DFT results

- H in place of one Si atom 1.4 Å below the Si-terminated MnP-type RhSi(011) surface, axes b < a < c, H sits at the side of the vacancy, whose formation is included: rev-vdW-DF2 (remark: this method missed its lab check on pure metals) ΔE_sub for H replacing Si, gas-phase ½ H2 and solid Si references 2.41 eV, energy of segregation from the corresponding site 4.2 Å deep to this site (negative if favorable) -0.16 eV
- Ru(10-11) with one Ru atom 0.3 Å below the surface replaced by H, H sits at the side of the vacancy, whose formation is included: rev-vdW-DF2 (remark: this method missed its lab check on pure metals; metastable, as the impurity lies lower away from the site) ΔE_sub for H replacing Ru, gas-phase ½ H2 and solid Ru references 0.84 eV, energy of segregation from the corresponding site 4.4 Å deep to this site (negative if favorable) -1.76 eV